Calculated properties

5-layer stack of BN in Ab Bc Cb Bc Ca stacking, atomic planes listed from the bottom, A/B/C for anions and a/b/c for cations / rev-vdW-DF2 (remark: not checked against measurements) / difference in mean electrostatic potential at the atomic sites (layer 2 minus layer 1, counted from the bottom): 161.0 mV / difference in mean electrostatic potential at the atomic sites (layer 3 minus layer 2, counted from the bottom): 6.0 mV / difference in mean electrostatic potential at the atomic sites (layer 4 minus layer 3, counted from the bottom): 0.8 mV / difference in mean electrostatic potential at the atomic sites (layer 5 minus layer 4, counted from the bottom): 104.8 mV
1T-RhTe₂ / PBEsol + Boltzmann transport with electron-phonon scattering (remark: the same calculation in r2SCAN missed its lab check on Hall coefficients for a constant mean free path; without dispersion, so weakly bound layers or chains may lie too far apart; may not be converged) / ordinary R_H at 295 K (H ∥ a, low-field limit, negative if electron-like): 0.241 ×10⁻¹⁰ m³/C / low-field ordinary R_H (295 K, H ∥ c): 0.473 ×10⁻¹⁰ m³/C / orientationally averaged weak-field ordinary Hall coefficient at 295 K: 0.318 ×10⁻¹⁰ m³/C / phonon-limited μ_H at 295 K (from directional averages): 1.2 cm²/(V s)
dehydrated a-SiO₂ (1.4 free OH nm⁻², strained and exposed Si), RuO4 adsorbed, 1.45 nm² supercell / HSE06-D3(BJ)//r2SCAN+rVV10 (remark: not checked against measurements; one patch of a glass that a learned potential made; the slab has a lower form) / E_ads of the molecule (negative = bound): -0.73 eV
bare Ru(0001), reaction Ru(EtCp)2 → C14H17Ru* + H* (by C-H scission; Ru(EtCp)2 = bis(ethylcyclopentadienyl)ruthenium) at a full inhibitor layer of ethanethiol (bound by EtSH → C2H5S* + ½ H2; 6.3 per nm²), 1.57 nm² cell, gas at 10 Pa / transition-state theory on rev-vdW-DF2//r2SCAN+rVV10 (remark: not checked against measurements; a higher saddle may lie on the way; an unconfirmed saddle; with estimated vibrations) / Arrhenius activation energy E_a with the adsorbed state as initial state, T = 250 °C: 2.64 eV / log10 of the surface reaction rate constant relative to the adsorbed state, k in s⁻¹, T = 250 °C: -12.6 / decadic logarithm of the reverse reaction rate constant, k in s⁻¹, at 250 °C: 9.1 / log10 of the reaction probability per impingement at T = 250 °C: -26.3
initially clean Si(100)-p(2×2) buckled-dimer surface with Cl at a coverage of 10.2 × 10¹⁴ cm⁻², one impact of a neutral 25 eV Ar atom, incident along the normal, aimed at a point 0.1 Å from the highest Si atom, on a line that passes 1.85 Å from Cl 1.0 Å above the top and 0.10 Å from Si at the top, slab at 0 K / r2SCAN molecular dynamics (remark: not checked against measurements; one trajectory, not a mean) / final kinetic energy of the scattered Ar atom: 1.42 eV / fraction of incident energy retained by the reflected Ar: 5.7 % / outgoing angle of the reflected argon atom with respect to the surface normal: 23 ° / scattering angle θ of reflected argon (from the direction of incidence): 157 ° / kinetic energy of the SiCl2 ejected from the front: 0.84 eV / exit angle of the SiCl2 ejected from the front (from the normal): 5 degrees
4H-SiC [P63mc], P on Si's site, 4H polytype, quasi-cubic (k) Si site, charge +1, no free-carrier scattering, 1e20 defects/cm³, averaged over directions / r2SCAN + T-matrix and Boltzmann transport (remark: this method missed its lab check on dopants that give free carriers) / lattice thermal conductivity at room temperature with defect scattering from the mass difference only: 424 W/(m·K)
gas-phase reaction TeCl(OSiMe3) → TeCl + OSiMe3 / PBE0-D3(BJ) / d_reactant(Te-O), leaving ligand: 1.927 Å / total WMBO to the leaving ligand: 0.84 / relaxed force constant (1/compliance constant) of the scissile bond: 352 N/m / Bader charge of the leaving ligand in the reactant: -0.54 e / D_e to unrelaxed fragments: 300 kJ mol⁻¹
Si2ON2 [Cmc21], Ni on Si's site / DD-RSH-CAM / nearest-neighbor Ni-O distance (charge state -1): 1.77 Å / Ni dopant offset from the lattice site at q = -1: 0.08 Å / nearest-neighbor Ni-O distance (charge state -2): 1.87 Å / Ni dopant offset from the lattice site at q = -2: 0.19 Å
H⁺ fragment ion production via e⁻ + PHCl₂ → PCl₂ + H⁺ + 2e⁻ in the gas phase / PBE0-D3(BJ)//ωB97X-D3(BJ) (remark: not checked against measurements) / thermodynamic energy threshold E_thr at 0 K: 16.54 eV
interstitial O₂ molecule in a-InGaZnO of composition In:Ga:Zn = 5:1:3, site: beside a void, form at q = 0: triplet O₂, metal bonds: none on either O / HSE06 (remark: a learned potential made the glass; not checked against measurements, and a related check on crystals missed; one site in one model; includes a lasting rearrangement of the glass) / (0/2-) defect level below the bottom of the conduction band: 0.14 eV / (-/2-) defect level below the bottom of the conduction band: -0.12 eV
Σ73 (661)[1-10] symmetric tilt grain boundary in fcc Al / PBEsol (remark: the same calculation in r2SCAN missed its lab check) / excess energy of the grain boundary per unit area: 0.416 J m⁻²
gas-phase ion-pair formation e⁻ + GaCl(NEt2) → Ga(NEt2)⁺ + Cl⁻ + e⁻ / ωB97M-V//ωB97X-D3(BJ) (remark: not checked against measurements) / thermodynamic energy threshold E_thr at 0 K: 6.05 eV
gas-phase ion-pair formation e⁻ + InMe(AsH3) → In(AsH3)⁺ + CH3⁻ + e⁻ / PBE0-D3(BJ)//ωB97X-D3(BJ) (remark: not checked against measurements) / thermodynamic energy threshold E_thr at 0 K: 7.52 eV
cleavage of the Si–O bond by aqueous HF₂⁻ in the Si(OH)₃-OSi(OH)₃ cluster model of SiO₂, explicit solvation by 4 further H2O, 1 mol dm⁻³ etchant, by an associative mechanism / ωB97M-V/SMD//B3LYP-D4 (remark: this method missed its lab check; the change with temperature is unreliable) / Gibbs energy of activation at 80 °C taken as the largest increase from the reactants or any preceding minimum: 46.7 kJ mol⁻¹ / common logarithm of the transition-state theory (TST) rate per bond per second in 1 molar etchant at 80 °C: 6.0
the reaction 2 NiAl(s) + Al(CH3CH(CH2)CH3)3(g) → Ni2Al3(s) + 21/4 C(s) + 27/4 CH4(g) / r2SCAN+rVV10//rev-vdW-DF2 (remark: this method missed its lab check, putting depositions too far uphill) / ZPE-uncorrected reaction energy (electronic energies only): -3.15 eV / Gibbs free energy change at 200 °C for gaseous reactants and products each at 1 bar: -6.96 eV / Gibbs free energy change at 300 °C for gaseous reactants and products each at 1 bar: -7.66 eV / Gibbs free energy change at 400 °C for gaseous reactants and products each at 1 bar: -8.35 eV
tetragonal (P42/nmc) ZrO2 with Y on 12.5% of the cation sites and Ta on 12.5% of the cation sites, stress-free, one quasi-random Zr24Y4Ta4O64 cell / r2SCAN+rVV10 (remark: not checked against measurements) / calculated VBM–CBM gap (counting any defect levels): 4.3 eV
AsH₃ adsorbate on a clean amorphous InGaZnO₄ substrate, intact molecule, surface coverage 0.86 nm^-2 / rev-vdW-DF2//r2SCAN+rVV10 (remark: not checked against measurements; one small patch, and a learned potential made the glass) / binding energy to the surface (negative if bound): -0.83 eV
gas-phase reaction SiI4 → SiI3 + I / PBE0-D3(BJ) / d_reactant(Si-I), leaving ligand: 2.431 Å / total WMBO to the leaving ligand: 0.96 / relaxed force constant (1/compliance constant) of the scissile bond: 180 N/m / Bader charge of the leaving ligand in the reactant: -0.51 e / D_e to unrelaxed fragments: 296 kJ mol⁻¹
(0001)-oriented graphite, one impact of a neutral 14 eV Ar atom, incidence angle 60° from the surface normal, impact parameters 1.42 and 1.17 Å to two top-layer C atoms, slab at 0 K, at peak force on the projectile / r²SCAN (remark: not checked against measurements; one trajectory, not a mean) / potential energy V (zero for the slab at rest with the projectile far away): 3.01 eV
gaseous WHCl5⁺, doublet, rearranged, cation of: pentachlorohydridotungsten / ωB97X-D3(BJ) / W Hirshfeld charge: 0.56 e / H Hirshfeld charge: 0.18 e / minimum Hirshfeld charge on a single Cl atom: 0.01 e / highest net charge on an individual chlorine atom from Hirshfeld population analysis: 0.10 e / W Hirshfeld spin population: 0.73 / H Hirshfeld spin population: 0.00
bare Pt(111), reaction Ru(tmm)(CO)3 → C7H5O3Ru* + H* (by C-H scission; Ru(tmm)(CO)3 = tricarbonyl(trimethylenemethane)ruthenium) at a full inhibitor layer of butanethiol (bound by BuSH → C4H9S* + ½ H2; 5.4 per nm²), 1.67 nm² cell, gas at 10 Pa / transition-state theory on optB88-vdW//r2SCAN+rVV10 (remark: not checked against measurements; a surface atom is drawn up, over an unknown barrier; from a constrained structure, not a true saddle; the final products' energy is unknown; with estimated vibrations) / lg(r_net / s⁻¹) per site, competing pathways excluded, T = 150 °C: -47.0 / lg(r_net / s⁻¹) per site, competing pathways excluded, T = 250 °C: -38.4 / lg(r_net / s⁻¹) per site, competing pathways excluded, T = 350 °C: -32.5
adsorbate-free TiN(100), ordered monolayer of the phosphonic acid C12H11O3P (R-PO(OH)2 → RPO3H* + ½ H2, R = biphenyl-4-yl), surface density 4.48 molecules per nm², 2 in each cell / r2SCAN+rVV10 on rev-vdW-DF2 geometries (remark: this kind of calculation missed its lab check; such changes were mostly too negative) / overlayer-induced change in work function ΔW: 0.12 eV
gas-phase ligand exchange Ru(CH3)Cp(CO)2 + AlH3 → RuH(CH3)(CO)2 + AlH2Cp / PBE0-D3(BJ)//ωB97X-D3(BJ) (remark: not checked against measurements) / singlet TS enthalpy at 298 K with respect to the isolated reactants (step 1 of 2): 38.8 kJ mol⁻¹
bare C54-TiSi2(001), reaction Hf(NMe2)4 → Hf(NMe2)3* + NMe2* (Hf(NMe2)4 = tetrakis(dimethylamido)hafnium) at a full inhibitor layer of bis(dimethylamino)dimethylsilane (bound by SiMe2(NMe2)2 → SiC4H12N* + C2H6N*; 1.3 per nm²), 1.57 nm² cell / r2SCAN+rVV10 (remark: the inhibitors move aside, over an unknown barrier; the slab has a lower form) / Hf–N distance between the reacting atoms in the transition state: 3.21 Å / N–Ti distance between the reacting atoms in the transition state: 3.46 Å
CH₃NH₂ adsorbed on Si-terminated MnP-type RhSi(011) (axes b < a < c) / RPBE//rev-vdW-DF2 (remark: the same calculation in rev-vdW-DF2 missed its lab check on binding energies) / harmonic free energy of adsorption at 10 Pa and 200 °C: 0.45 eV / harmonic free energy of adsorption at 10 Pa and 300 °C: 0.69 eV / harmonic free energy of adsorption at 10 Pa and 400 °C: 0.94 eV
beta-Ga2O3 [C2/m], N on O's site, on the O site with 3 Ga neighbours at a mean 1.91 Å, net spin 0 μB at charge +3 and 1 μB at charge +2, in a metastable form at charge +3 / r²SCAN (remark: one charge is never the lowest (negative U); a lower electronic state was found; one charge would lose its carrier to a band; such energies were too low in their lab check) / vertical optical emission energy, conduction band to defect, charge +3 before capture: 1.93 eV
the reaction Al(C2H5)2(acac)* → Al(C2H5)(acac)* + C2H5* on Al/Sc-terminated Al3Sc(111), acac: acetylacetonate / harmonic transition-state theory on RPBE//rev-vdW-DF2 (remark: the reactant is unbound in this method, so this means little) / log10(k_1/s⁻¹), forward step, T = 200 °C: 1.2 / log10(k_1/s⁻¹), forward step, T = 300 °C: 3.3 / log10(k_1/s⁻¹), forward step, T = 400 °C: 4.8
the transition state for diffusion of H into the Mo(110) surface, 1.8 H atoms/nm², between its most stable site on the surface and that up to 2.15 Å deep / rev-vdW-DF2 / height h of H above the top atoms of the bare surface: -0.80 Å / d_min(H–Mo): 1.80 Å / atoms-in-molecules (AIM) charge of hydrogen: -0.44 e
polar orthorhombic (Pca21) Hf₀.₅Zr₀.₅O₂ with Ti on 3.12% of the cation sites, zero external stress, random alloy modelled by one Zr₁₆Hf₁₅TiO₆₄ SQS / r²SCAN (remark: not checked against measurements) / B_VRH: 197 GPa / shear modulus (Voigt–Reuss–Hill average): 109 GPa
adsorbed oxygen atom on a rhodium (111) surface already bearing 1.9 acetylacetonate groups per square nanometer, 1.57 nm² cell, acac: acetylacetonate / RPBE//rev-vdW-DF2 (remark: the same calculation in rev-vdW-DF2 missed its lab check on clean surfaces) / energy of formation from H₂O(g) and H₂(g): 0.74 eV
Hacac adsorbed on Al/Co-terminated CoAl(110), Hacac: acetylacetone (enol) / rev-vdW-DF2 (remark: this method missed its lab check on binding energies) / harmonic free energy of adsorption at 10 Pa and 200 °C: -0.01 eV / harmonic free energy of adsorption at 10 Pa and 300 °C: 0.31 eV / harmonic free energy of adsorption at 10 Pa and 400 °C: 0.62 eV
NH* → H* + N* on Si/Ti-terminated Ti₅Si₃(0001) / r2SCAN+rVV10//rev-vdW-DF2 (remark: not checked against measurements; run without spin, with rev-vdW-DF2's change with spin added; the program warned about an electronic state) / ΔE of reaction with adsorbates at infinite separation: -1.29 eV